{"formula": "one C atom on free-standing monolayer 1H-MoS2 with two S vacancies, one in each face and as close as they can be", "xc": "transition-state theory on rev-vdW-DF2 on r2SCAN+rVV10 geometries", "remark": "not checked against measurements; only between two bound sites, not for getting free; rough, by a factor of ten or more; no tunnelling", "decadic logarithm of the rate coefficient in s⁻¹ for surmounting the through-sheet barrier from the landing site at 25 °C": 4.8, "decadic logarithm of the rate coefficient in s⁻¹ for surmounting the through-sheet barrier from the landing site at 400 °C": 9.4}
{"formula": "transition state of the gas-phase reaction MoH2Cp2 + Si(NH2)4 → MoH(NHSi(NH2)3)Cp2 + H2", "case": "singlet path; second reactant: a molecular model of an amino group; surface modeled: silicon nitride", "xc": "ωB97X-D3(BJ)", "d(H–H) of the forming bond [angstrom]": 1.53, "H-H Mayer bond order (forming bond)": 0.23}
{"formula": "Si (elemental silicon)", "case": "nearest-neighbor Al_Si–Fe_i pair, μ_tot(q = +1) = 4 μB, μ_tot(q = 0) = 3 μB", "xc": "HSE06", "(+/0) level relative to the valence band maximum [eV]": 0.18, "donor ionization energy (+/0) [eV]": 0.96}
{"formula": "gas-phase Ru(CH3)F4···Al(CH3)3 adduct formed prior to ligand exchange to Ru(CH3)2F3 and Al(CH3)2F", "case": "total spin 3/2", "xc": "ωB97X-D3(BJ)", "d(Ru–F) for the bond broken by the reaction [angstrom]": 2.15, "Mayer bond order of the Ru–F bond broken in the reaction": 0.25, "d(Al–C) for the bond broken by the reaction [angstrom]": 1.95, "Mayer bond order of the Al–C bond broken in the reaction": 1.10, "Ru-C internuclear distance for the bond formed in going from reactants to products [angstrom]": 3.06, "Ru–C Mayer BO (bond made in the reaction)": 0.05}
{"formula": "CH2-bridged OSG (SiCOH) with CH2 at 25% of the bridging sites (modeled as Si32C16O48H32)", "case": "reaction Si-O + CH3OH → Si-OCH3 + H-O of one molecule with one Si-O bond, lowest of all such bonds tested", "xc": "r2SCAN on r2SCAN+rVV10 geometries", "remark": "the same calculation in r2SCAN+rVV10 missed its lab check on reaction energies; the glass is a bond-switching model", "E(product) − E(empty glass) − E(free molecule) [eV]": 0.05}
{"formula": "aqueous complex formation ([Hf(OH)2(H2O)6]^2+ + C6H6O3 = [Hf(C6H5O3)(OH)(H2O)4]^2+ + 3 H2O)", "case": "ligand, in any protonation state: maltolate", "xc": "ωB97M-V/C-PCM//B3LYP-D4 with no outer waters", "remark": "not checked against measurements, and ωB97M-V/SMD's mean absolute error on binding constants is 9.3 log units", "log_10 K (25 °C)": 12.8}
{"formula": "GaAl3P4", "sg": "P-43m, #215", "case": "Co_Al defect, alloy with ordered site occupancies", "xc": "r²SCAN", "d_min(Co–P), q = +1 [angstrom]": 2.21, "off-centre displacement of the Co atom at charge +1 [angstrom]": 0.04, "d_min(Co–P), q = -1 [angstrom]": 2.29, "off-centre displacement of the Co atom at charge -1 [angstrom]": 0.00}
{"formula": "WC (tungsten monocarbide)", "sg": "P-6m2, #187", "case": "S trapped at a vacancy of C, S with 6 W and 8 C neighbors", "xc": "r2SCAN+rVV10 on rescaled r2SCAN geometries", "remark": "not checked against measurements", "ZPE-uncorrected E_bind(S_i–vacancy) with attraction taken as positive [eV]": 7.79, "energy released when the vacancy captures an interstitial S atom (positive if exothermic, with r²SCAN zero-point correction) [eV]": 7.79}
{"formula": "monoclinic hafnium(IV) oxide", "case": "Ni_i defect, μ_tot(q = +1) = 1 μB, μ_tot(q = 0) = 0 μB", "xc": "HSE06", "remark": "a lower electronic state was found; other motions may carry the capture; one vibration describes it poorly; the host also self-traps holes; such barriers missed their lab check, and real ones can be far lower", "nonradiative hole capture barrier in the Marcus approximation, charge state 0 before capture [eV]": 0.97}
{"formula": "hexagonal lanthanum sesquioxide", "case": "C_O defect, charge 0, spin 1, on the O site with 6 La at a mean 2.73 Å, about C2h symmetry, nucleus: La with 6 O at 2.34 to 2.76 Å and 1 C at 2.79 Å, 2.79 Å from the atom with the most spin, mean of 4 alike", "xc": "DD-PBE0 on HSE06 geometries", "remark": "the isotropic part lacks core polarization", "¹³⁹La isotropic hyperfine coupling constant [MHz]": 46.4, "¹³⁹La dipolar hyperfine term A_dip (A∥ = A_iso + 2A_dip) [MHz]": 13.7}
{"formula": "amorphous oxide of Ga and Zn in the atomic ratio 5:1", "case": "O atom (neighbours Ga at 1.84 Å (which has 4 O), Ga at 1.86 Å (3 O), Zn at 2.00 Å (4 O); 2.42 Å from the defect) at an O vacancy holding one H (charge 0; as H on metal; the missing O was bonded to 2 Ga and 1 Zn; nearest metals Ga at 1.8 Å, Zn at 2.0 Å, Ga at 2.2 Å, Ga at 2.6 Å and Ga at 2.8 Å)", "xc": "r²SCAN", "remark": "a learned potential made the glass; it may ionize in a larger cell; this form is never the stable one in HSE06", "site-projected s spin magnetisation (PAW sphere) [electrons]": 0.005, "spin-up minus spin-down p occupancy of the atom's PAW sphere [electrons]": 0.045}
{"formula": "Ru (elemental ruthenium)", "sg": "P63/mmc, #194", "case": "randomly placed Pt atoms on Ru sites, 12.0 defects per 100 lattice sites", "xc": "r2SCAN on PBEsol geometries", "g(E_F), electronic density of states per atom at the Fermi level [states/(eV atom)]": 0.75}
{"formula": "3C-carborundum", "case": "Pt_i defect, defect charge +2, concentration 1e20 cm⁻³, carrier-phonon scattering not included", "xc": "PBEsol (partly with r2SCAN force constants) + T-matrix and Boltzmann transport", "remark": "the same calculation in r2SCAN missed its lab check on dopants that give free carriers; the defect's scattering is probably a little low; from a small supercell, whose images affect the defect strongly", "mean phonon-defect scattering rate at 2 THz (force-constant perturbation only) [ns⁻¹]": 0.37, "mean phonon-defect scattering rate at 3 THz (force-constant perturbation only) [ns⁻¹]": 2.3, "mean phonon-defect scattering rate at 4 THz (force-constant perturbation only) [ns⁻¹]": 10, "mean phonon-defect scattering rate at 6 THz (force-constant perturbation only) [ns⁻¹]": 120, "mean phonon-defect scattering rate at 8 THz (force-constant perturbation only) [ns⁻¹]": 180, "mean phonon-defect scattering rate at 12 THz (force-constant perturbation only) [ns⁻¹]": 130}
{"formula": "a shorted capacitor of polar (Pca21) ZrO2 (001) between Ti-ended TiN(111) electrodes", "case": "8 cation planes thick, rock-salt TiN strained to fit the film, abrupt single-domain model, polarization counted from cubic fluorite, with 1/2 O added for each outermost cation at its top interface", "xc": "r2SCAN+rVV10", "remark": "not checked against measurements; a band edge is near the Fermi level in r2SCAN+rVV10, so carriers may spill into the film; electrons in the film probably pin an interface's barrier", "ferroelectric modulation of the two-interface mean electron barrier (P↑ minus P↓) [eV]": 0.23}
{"formula": "ligand-exchange pathway from HfI4 + SiCl4 to HfClI3 + SiCl3I in the gas phase", "xc": "ωB97X-D3(BJ)", "entropy change of the reaction at 298 K and 1 bar [J/(mol K)]": 29.9, "ΔZPE of reaction [kJ mol⁻¹]": -0.6}
{"formula": "hydrogen interstitial defect in amorphous In-Sn-Zn oxide of metal composition In:Sn:Zn = 1:1:1", "case": "150-atom model no. 5, E_F = E_CBM, chemical potential from ½H2", "xc": "r²SCAN", "remark": "a learned potential made the glass; not checked against measurements", "min. E_f over sites (charge state +1) [eV]": -1.59, "formation energy of the charge -1 defect at its most stable site, with only hydrides counted in the -1 state [eV]": 0.68}
{"formula": "(101) face of α-cristobalite (SiO2) bearing 4.9 single silanols (≡Si–OH) per square nanometre", "case": "reaction O-SiCl3* + OH → O-SiCl2(OH)* + Cl (ligand's substitution by a radical; following O-H* + SiCl4 → O-SiCl3* + HCl; the grafted Si is bonded to one O of the surface), cell area 1.63 nm²", "xc": "rev-vdW-DF2//r2SCAN+rVV10", "remark": "not checked against measurements; a barrierless path may exist; a lower path may exist", "energy barrier relative to the adsorbed reactants [eV]": -0.05, "ΔE‡ relative to separated reactants [eV]": -0.25, "backward activation energy from the adsorbed product complex [eV]": 1.18, "effective barrier with desorption included (largest climb from any state to a later one along the reaction path) [eV]": 0.47}
{"formula": "HfZrO4 (hafnium zirconate)", "sg": "Pc, #7", "case": "N_i defect, μ_tot(q = +1) = 0 μB, μ_tot(q = 0) = 1 μB", "xc": "HSE06 + one-dimensional multiphonon theory", "remark": "one vibration describes it poorly; the host also self-traps holes; such values missed their lab check badly, and real capture can be far faster", "direct multiphonon-emission cross section for valence-band hole capture at 300 K, q = 0 [cm²]": 3.3e-17, "direct multiphonon-emission cross section for valence-band hole capture at 150 K, q = 0 [cm²]": 2.5e-17, "direct multiphonon-emission cross section for valence-band hole capture at 450 K, q = 0 [cm²]": 5.1e-17, "hole capture coefficient C_p at 300 K by direct multiphonon capture, initial charge state 0 [cm³/s]": 2.5e-10, "local Arrhenius activation energy of the cross-section for capturing a hole at charge 0, near 300 K [eV]": 0.02}
{"formula": "amorphous multicomponent oxide with In, Ga and Zn cations in a mole ratio of 2:3:1", "case": "O atom (bonded to 3 Ga; 2.73 Å from the defect) at an O vacancy (charge 0; the missing O was bonded to 2 Ga and 1 Zn; nearest metals Ga at 1.6 Å, Ga at 1.7 Å, Zn at 2.7 Å, Ga at 3.4 Å and Zn at 3.5 Å)", "xc": "HSE06 on r2SCAN geometries", "remark": "such values missed their lab check; a learned potential made the glass", "NQCC C_Q for ¹⁷O [MHz]": 5.68}
{"formula": "amorphous oxide of Ga and Zn in the atomic ratio 1:1", "case": "Zn atom (bonded to 4 O at 1.88 to 2.01 Å), undefected host, quenched structure no. 3", "xc": "LAK on r2SCAN geometries", "remark": "such values missed their lab check; a learned potential made the glass", "electric quadrupole interaction constant C_Q(⁶⁷Zn) [MHz]": -18.2}
{"formula": "single Sb atom adsorbed at the B step edge (triangular microfacet) of Pt(111)", "xc": "r2SCAN+rVV10", "remark": "not checked against measurements; the slab's magnetism may be an artefact", "atomic adsorption energy at the ascending step edge, relative to the free atom (negative if bound) [eV]": -5.424}
{"formula": "dielectric stack of HfO2 on nitrided SiO2 on the (001) surface of silicon", "case": "Hf atom (bonded to 6 O at 1.93 to 2.32 Å; 5.0 Å into the amorphous HfO2 from the SiO2/HfO2 interface nearest the channel's upper face) in a stack", "xc": "r2SCAN ΔSCF on HSE06 geometries", "remark": "atoms' shifts narrowly missed their lab check; one small model of the interface; a final state kept from drawing electrons into an empty level; the frozen core made Hf's shifts 21% too large in test molecules", "Hf 4f core-electron binding energy shift (ΔCEBE), with the a-HfO2 interior average set to zero [eV]": -0.20}
{"formula": "polar Pca2₁ HfO2 containing K on 6.25% of cation sites together with compensating O-site vacancies on 4.69% of O sites", "case": "0 GPa, Hf30K2O61 quasirandom supercell, single configuration, single domain, 1-axis on the long axis, 3-axis on the polarization vector as defined from cubic fluorite", "xc": "LDA", "remark": "not checked against measurements; the polar phase is strongly distorted", "elastic constant C11 [GPa]": 347, "elastic constant C22 [GPa]": 363, "elastic constant C33 [GPa]": 366, "elastic constant C23 [GPa]": 130, "elastic constant C13 [GPa]": 121, "elastic constant C12 [GPa]": 139}
{"formula": "amorphous oxide of In and Zn in the atomic ratio 5:1", "case": "Zn atom (bonded to 4 O; 3.74 Å from the defect) at an O vacancy (charge 0; the missing O was bonded to 3 In; nearest metals In at 1.6 Å, In at 1.9 Å, In at 2.1 Å, In at 3.6 Å and In at 3.6 Å)", "xc": "r²SCAN", "remark": "such values missed their lab check; a learned potential made the glass", "electric quadrupole interaction constant C_Q(⁶⁷Zn) [MHz]": -25.2, "quadrupolar asymmetry parameter η_Q": 0.83}
{"formula": "isolated Al adatom on Au(111) under 1.5% biaxial tensile strain", "xc": "transition-state theory on PBEsol with r2SCAN+rVV10's prefactor", "remark": "not checked against measurements; the adatom is metastable, as it's lower once it enters or rearranges the surface", "site-to-site jump frequency per path along the easiest direction at 25 °C [s⁻¹]": 2.1e+11}
{"formula": "ligand-exchange pathway from SiF4 + SiH(CH3)3 to SiHF3 + SiF(CH3)3 in the gas phase", "xc": "transition-state theory with Eckart tunneling on r2SCAN-D4//ωB97X-D3(BJ)", "remark": "not checked against measurements", "log10 k at 100 °C (high-pressure limit, k in cm³ molecule⁻¹ s⁻¹)": -33.3, "log10 k at 200 °C (high-pressure limit, k in cm³ molecule⁻¹ s⁻¹)": -29.2, "log10 k at 300 °C (high-pressure limit, k in cm³ molecule⁻¹ s⁻¹)": -26.5, "log10 k at 400 °C (high-pressure limit, k in cm³ molecule⁻¹ s⁻¹)": -24.6}
{"formula": "MgO", "sg": "Fm-3m", "case": "N on O's site next to a vacancy of O, charge 0, spin 1/2, about C2v symmetry, nucleus: O with 6 Mg at 2.09 to 2.14 Å, 2.09 Å from the atom with the most spin", "xc": "HSE06", "isotropic ¹⁷O HFCC [MHz]": -17.3, "anisotropic ¹⁷O hyperfine coupling constant b (A∥ = a + 2b) [MHz]": -3.23, "¹⁷O NQCC [MHz]": -0.50, "electric field gradient asymmetry parameter": 0.83, "spin density integrated over the atom's Voronoi cell [electrons]": 0.021, "l = 0 projected spin population in the atom's PAW sphere [electrons]": 0.002}
{"formula": "O(2×1)/Mo(110) with threefold-hollow adsorption at θ_O = 0.5", "case": "Cl atom (in Cl4Ta; bonded to Ta; one of 2 alike) of reacted TaCl5 (split into Cl4Ta (on Mo and O) and Cl (on Mo)), adsorbate coverage of 0.89 per nm²", "xc": "PBEsol ΔSCF on r2SCAN+rVV10 geometries", "remark": "not checked against measurements; other products may be lower", "ΔE_B(Cl 2p3/2) + Φ(adsorbate-free surface), relative to the average over 5 Cl bonded to Ta in gaseous TaCl5 [eV]": -2.32}
{"formula": "InP (indium monophosphide)", "case": "nearest-neighbor Be_In–Si_In pair, charge 0, Cs symmetry, local vibrational mode: the 8th highest of 12 found about its light atoms, in a phonon gap", "xc": "r²SCAN", "remark": "its lab check passed, but had no case like this; further local modes may be missing; the cell may be too small", "Δω_harm (²⁸Si→³⁰Si at defect Si) [cm-1]": -0.3}
{"formula": "BN", "case": "recoiling B atom, hexagonal BN structure, bonded to 3 N, 192-atom cell at 0 K, at r2SCAN+rVV10's lattice, kicked about 3° off [11-20], 33° from pointing at a bonded neighbour, on a line that passes 0.1 Å from the B atom 2.5 Å ahead, one trajectory after a recoil of 81 eV", "xc": "PBEsol on r2SCAN geometries", "remark": "not checked against measurements", "E_stored (relaxed defect configuration) [eV]": 10.46}
{"formula": "intermediate in the aqueous cleavage of the Si-N bond of Si(OH)3-NH2 (a cluster model of silicon nitride) by HF", "case": "4 further explicit waters, etchant at 1 mol/L, associative path; at this point: adduct", "xc": "ωB97M-V/SMD//B3LYP-D4", "Si(central)–N(leaving) Wiberg index": 0.44, "IAO-derived charge of the silicon center [e]": 1.91, "IAO charge on the leaving N [e]": -0.77, "Si-F Wiberg bond order (new bond)": 0.51}
{"formula": "the reaction CH* → C* + H* on Ir(100)", "xc": "optB88-vdW//rev-vdW-DF2", "remark": "not checked against measurements", "reaction energy with each species adsorbed separately [eV]": 0.13}